Computed values

crystal  case  theory  remark  result
CHC* → C2* + H* on Ru(0001) already carrying 11.8 × 10¹⁴ F adatoms/cm²  1.02 nm² surface supercell  r2SCAN+rVV10//rev-vdW-DF2  the same calculation in rev-vdW-DF2 missed its lab check on clean surfaces' barriers; the layer rearranges into a higher form than its reference, and a lower one may exist  activation barrier from the adsorbed reactant 1.85 eV; reverse activation barrier from the separately adsorbed products 0.41 eV; energy of the transition state less that on the clean surface, both relative to the gas 2.62 eV
decomposition of adsorbed SiHN(C(CH3)(NCH3))(CH3) to adsorbed N,N'-dimethylacetamidinate and adsorbed SiH over the Co/Si-terminated (100) surface of CoSi  Me-amd: N,N'-dimethylacetamidinate  r2SCAN+rVV10//rev-vdW-DF2  the same calculation in rev-vdW-DF2 missed its lab check; the slab's lower magnetic state isn't used  activation barrier from the adsorbed reactant 0.09 eV
elementary step H2O* → OH* + H* at the Al/Sc-terminated (111) surface of Al3Sc  -  r2SCAN+rVV10//rev-vdW-DF2  the same calculation in rev-vdW-DF2 missed its lab check  activation barrier from the adsorbed reactant 0.78 eV; energy of the transition state relative to the gas-phase reactant -0.06 eV
the reaction CCH2CH2C* → 2 CH2C* on Ir(111)  -  RPBE//rev-vdW-DF2  -  activation barrier from the adsorbed reactant 1.57 eV